DFT results

Mo(110) (Im-3m)/GaAs(110) (F-43m) interface / r²SCAN+rVV10 (remark: this method failed a lab check: work of separation) / work of separation W_sep: 2.77 J/m2
Gd3BiO3(20-1) (C2/m)/CaO(100) (Fm-3m) interface / r²SCAN+rVV10 / work of separation W_sep: 0.584 J/m2 / shortest interfacial contact distance: 2.26 angstrom / interfacial dipole: 2.41 eV